First-principles data

With BEEF-vdW, we obtain for iron replacing ruthenium (next to 8 Al, 1 Ni and 5 Ru) in Ta-Ru-Ni-Al compound TaRu$_{3}$Ni$_{3}$Al$_{5}$ (space group P4mm) (site fraction 1/12) a density of electronic states g(E) within roughly 0.4 eV on either side of the Fermi level of 0.557 states/eV per atom.
Calculations on a neutral W vacancy (next to 8 W) in Nb3W5 (space group Im-3m) (32-atom cell) with r²SCAN yield a density of electronic states g(E) within roughly 0.4 eV on either side of the Fermi level of 0.662 states/eV per atom.
With GGA-PBEsol, we obtain for a neutral vacant tin site in lanthanum tin germanide La$_{5}$SnGe$_{2}$ (space group Fmmm) (supercell of 32 atoms) a density of electronic states g(E) within roughly 0.4 eV on either side of the Fermi level of 1.161 states/eV per atom.
Calculations on the silver bismuth telluride Ag$_{5}$BiTe$_{6}$ (space group C2/m) with r2SCAN+SOC yield a density of electronic states g(E) within roughly 0.4 eV on either side of the Fermi level of 0.508 states/eV per atom.
Calculations on magnesium replacing palladium (site 2 of 2) in D022 Pd$_{3}$Nb (space group I4/mmm) (site fraction 1/27) with GGA-PBEsol yield a density of electronic states g(E) within roughly 0.4 eV on either side of the Fermi level of 0.520 states/eV per atom.
Calculations on the calcium tantalum niobium nitride Ca$_{3}$TaNb$_{3}$N$_{8}$ (space group R$\bar{3}$m) with SCAN+rVV10 yield a density of electronic states g(E) within roughly 0.4 eV on either side of the Fermi level of 0.242 states/eV per atom.
With HSE, we obtain for zinc replacing copper in hafnium copper phosphide Hf$_{4}$CuP (space group P4/mcc) (site fraction 1/4) a density of electronic states g(E) within roughly 0.4 eV on either side of the Fermi level of 0.633 states/eV per atom.
With GGA-PBEsol, we obtain for zirconium replacing titanium in indium cobalt titanium sulfide InCoTiS$_{3}$ (space group P2$_{1}$/m) (site fraction 1/6) a density of electronic states g(E) within roughly 0.4 eV on either side of the Fermi level of 0.519 states/eV per atom, a DOS spin polarization near E$_{F}$ of -11.91 %, a net spin magnetic moment per cell of 5.144 Bohr magnetons and a largest local magnetic moment (spin contribution) of 0.747 Bohr magnetons.
Calculations on a neutral Mg-on-Mo antisite in MgMoF6 (space group R-3) (32-atom cell) with GGA-PBEsol yield a density of electronic states g(E) within roughly 0.4 eV on either side of the Fermi level of 0.331 states/eV per atom, a DOS spin polarization near E$_{F}$ of 98.61 %, a net spin magnetic moment per cell of 4 Bohr magnetons and a largest local magnetic moment (spin contribution) of 0.796 Bohr magnetons.
With r2SCAN+SOC, we obtain for gold replacing platinum (next to 3 Ca, 4 Pt, 3 Sn and 1 Y) in Ca-Y-Pt-Sn compound CaYPt$_{4}$Sn$_{2}$ (space group P$\bar{6}$m2) (site fraction 1/16) a density of electronic states g(E) within roughly 0.4 eV on either side of the Fermi level of 0.449 states/eV per atom.
Calculations on Ag substituting for Pt (9-fold site) in HfPt2NiSi4 (space group Pm) (1 in 8) with r²SCAN yield a density of electronic states g(E) within roughly 0.4 eV on either side of the Fermi level of 0.342 states/eV per atom.
With rev-vdW-DF2, we obtain for Ni$_{2}$La$_{2}$GeSi (space group P4mm) a density of electronic states g(E) within roughly 0.4 eV on either side of the Fermi level of 0.843 states/eV per atom.